Calculated properties

Calculations on Ir$_{2}$Si$_{3}$S$_{3}$ (No. 148) with r2SCAN meta-GGA yield a net moment of 0.00 μB/atom.
Calculations on W$_{2}$SiO$_{6}$ (No. 70) with r2SCAN meta-GGA yield a net moment of 0.00 μB/atom.
With r2SCAN meta-GGA, we obtain for ZnHfMoO$_{6}$ (No. 13) a net moment of 0.00 μB/atom.
Calculations on Y$_{2}$Te$_{2}$S (No. 59) with r²SCAN+rVV10 yield a net moment of 0.00 μB/atom.
Calculations on Mn$_{3}$Ni$_{8}$Al$_{5}$ (No. 221) with r2SCAN meta-GGA yield a net moment of 0.88 μB/atom.
Calculations on Ba$_{3}$La$_{2}$Sb$_{4}$ (No. 62) with r2SCAN meta-GGA yield a net moment of 0.00 μB/atom.
With r²SCAN+rVV10, we obtain for Zr2OSe3 (P21/m) a net moment of 0.00 μB/atom.
Calculations on Mg$_{5}$Mo$_{2}$O$_{8}$ (No. 147) with r²SCAN+U yield a net moment of 0.00 μB/atom.
Calculations on Ni$_{3}$Mn$_{2}$GeO$_{8}$ (No. 160) with r²SCAN+U yield a net moment of 0.14 μB/atom.
With r²SCAN+U, we obtain for ZnMn$_{3}$Ti$_{2}$O$_{8}$ (No. 44) a net moment of 0.00 μB/atom.
Calculations on SrCaFeNbO6 (Cc, no. 9) with r2SCAN meta-GGA yield a net moment of 0.00 μB/atom.
Calculations on Ni3In2O6 (C2/m) with r²SCAN+U yield a net moment of 0.00 μB/atom.
With r²SCAN+rVV10, we obtain for GeSi$_{2}$Te$_{5}$ (No. 7) a net moment of 0.00 μB/atom.
Calculations on NiAlSb (No. 166) with r²SCAN+rVV10 yield a net moment of 0.00 μB/atom.
Calculations on SrTi$_{2}$H$_{6}$ (No. 62) with r2SCAN meta-GGA yield a net moment of 0.00 μB/atom.
Calculations on Al$_{3}$MoO$_{6}$ (No. 148) with r2SCAN meta-GGA yield a net moment of 0.00 μB/atom.
With r2SCAN meta-GGA, we obtain for Au$_{5}$BO$_{4}$ (No. 13) a net moment of 0.00 μB/atom.
With r²SCAN+U, we obtain for La2Cu2O5 (Pnma) a net moment of 0.00 μB/atom.
Calculations on Cr6B (Pmmm) with r2SCAN meta-GGA yield a net moment of 0.08 μB/atom.
With r²SCAN+U+rVV10, we obtain for KV$_{3}$Si$_{6}$O$_{17}$ (No. 9) a net moment of 0.00 μB/atom.
With r2SCAN meta-GGA, we obtain for WRe$_{4}$C$_{2}$N (No. 187) a net moment of 0.00 μB/atom.
Calculations on Bi$_{8}$Te$_{3}$ (No. 166) with optB86b-vdW yield a net moment of 0.00 μB/atom.
Calculations on SrLaCuN2 (Cmce) with r2SCAN meta-GGA yield a net moment of 0.00 μB/atom.
Calculations on spinel CuFeCr$_{4}$S$_{8}$ with r2SCAN meta-GGA yield a net moment of 0.50 μB/atom. Experimentally, Fe0.5Cu0.5Cr2S4 (alloy, cation-ordered spinel, F-43m) has a saturation moment per atom of 0.247 μB (298 K, room temperature, not low-temperature saturation, vibrating sample magnetometer).